Calculated properties

According to PBEsol, CsRbAs2F8 (C2) has a VRH shear modulus G of 4.24 GPa, a VRH-averaged elastic modulus E of 11.60 GPa, a max. Γ phonon freq. (computed cell) of 625.4 cm-1, a mixing enthalpy with respect to C2 CsAsF4 and C2 RbAsF4 of 0.114 meV per atom, a VRH Poisson's ratio of 0.368 and a polycrystalline P-wave velocity of 2.377 km/s.